Calculated properties

formula, symmetry, method, result
ZrCd intermetallic, "P4/nmm, tetragonal", WC, density of states N(E) averaged over approximately EF ± 0.2 eV 0.729 states/eV per atom; Fermi velocity averaged over the Fermi surface 4.020 10⁵ m/s
SnGe, P63mc, r2SCAN, density of states N(E) averaged over approximately EF ± 0.2 eV 0.018 states/eV per atom